Calculated properties

## SiFI2 on the Si-terminated C49-TiSi2(021) surface (a < c < b)
RPBE//rev-vdW-DF2 results
remark: the same calculation in rev-vdW-DF2 missed its lab check; some starts fell apart, so it may be short-lived
E_f (vs. HF(g), SiH4(g), HI(g), H2(g)): -2.40 eV

## Mo(CH2CHCH2)Cp adsorbed on Mo(321)
rev-vdW-DF2 results
remark: this method missed its lab check
E_form (ref. Mo(s), CH4(g), H2(g)): 4.90 eV

## N on O's site in amorphous Ga2O3, at an O site originally bonded to Ga at 1.86 Å, Ga at 1.94 Å, Ga at 2.05 Å, Ga at 2.08 Å, Fermi level at the conduction band minimum, against ½N2 and ½O2
DD-PBE0 results
remark: a learned potential made the glass; not checked against measurements, and a related check on crystals missed; a single hole may be bound too weakly; one site in one model
defect formation energy E^f[X^q] for q = 0: 4.75 eV

## Al(acac) adsorbed on Ru(0001), acac: acetylacetonate
r2SCAN+rVV10//rev-vdW-DF2 results
remark: the same calculation in rev-vdW-DF2 missed its lab check
energy of formation from Al(s), CH4(g), H2O(g) and H2(g): 2.15 eV

## F-for-O substitution in amorphous In-Ga oxide with 3 In to every 1 Ga, mean over 3 sites with 1 In + 1 Ga around the defect's anion, Fermi level at the conduction band minimum, against ½F2 and ½O2
HSE results
remark: a learned potential made the glass; not checked against measurements; some sites trap no further electrons; some of its traps are shallow in r2SCAN, and may ionise in a larger cell
defect formation energy E^f[X^q] for q = -1: 1.62 eV

## interstitial O2 in amorphous InGaZnO_x (In:Ga:Zn = 2:1:1), at a site beside a void where it rests at charge 0 as a triplet O2 molecule, with O bonded to In at 2.61 Å, and O bonded to Zn at 2.30 Å, Fermi level at the conduction band minimum, against O2 gas
r²SCAN results
remark: a learned potential made the glass; not checked against measurements, and a related check on crystals missed; without dispersion; one site in one model
defect formation energy E^f[X^q] for q = 0: 1.14 eV

## fluorine incorporated in place of oxygen in an amorphous oxide of In, Ga and Zn in the atomic ratio 1:1:2, at an O site originally bonded to Ga at 1.90 Å, Zn at 2.08 Å, In at 2.09 Å, Zn at 2.25 Å, Fermi level at the conduction band minimum, against ½F2 and ½O2
HISS results
remark: a learned potential made the glass; not checked against measurements; one site in one model; the ion has left its site, so it's more like an interstitial near a neutral vacancy; includes a lasting rearrangement of the glass
defect formation energy E^f[X^q] for q = -1: -0.14 eV

## peroxide O-O dimer (self-trapped holes, defect charge +2) in amorphous In-Ga-O (1:2 In:Ga), on atoms within a few Å of an O site at the top of the valence band, originally bonded to Ga at 1.81 Å, Ga at 1.86 Å, Fermi level at the conduction band minimum, against the perfect film
HISS results
remark: a learned potential made the glass; not checked against measurements, and a related check on crystals missed; one site in one model
defect formation energy E^f[X^q] for q = +2: 4.55 eV

## V_Si near the interface of SiO2 on the polar faces of 4H-SiC, 0.7 Å into the 4H-SiC from interface 1, the Si face, (0001), of 4H-SiC against SiO2, at a site bonded to 3 C + 1 O, Fermi level at the VBM of 4H-SiC, against Si
r²SCAN results
remark: one site in one model; the defect moves or rebonds away from this site; includes a wider rearrangement of the stack; not checked against measurements
E^f (q = +2): 4.69 eV
E^f (q = +1): 5.31 eV
E^f (q = 0): 7.16 eV

## Mo((CH3)3CN)N adsorbed on Mo/N-terminated β-Mo2N(001)
RPBE//rev-vdW-DF2 results
remark: the same calculation in rev-vdW-DF2 missed its lab check; the program warned about an electronic state
energy of formation from Mo(s), CH4(g), NH3(g) and H2(g): 4.42 eV

## CHC(C)O adsorbed on Rh(211) precovered with 5.6 O per nm², 1.07 nm² cell
optB88-vdW//rev-vdW-DF2 results
remark: the same calculation in rev-vdW-DF2 missed its lab check on clean surfaces; the search may have missed a lower arrangement of the layer
E_f [CH4(g)/H2O(g)/H2(g) reference]: 4.34 eV
adsorption energy penalty vs. the clean surface (positive = weaker binding): 0.85 eV

## substitutional chlorine impurity (Cl_O) in amorphous InGaZnO4, at an O site originally bonded to Ga at 1.93 Å, Zn at 1.95 Å, Ga at 1.97 Å, Fermi level at the conduction band minimum, against ½Cl2 and ½O2
DD-PBE0 results
remark: a learned potential made the glass; not checked against measurements; one site in one model; includes a lasting rearrangement of the glass
defect formation energy E^f[X^q] for q = -1: 2.41 eV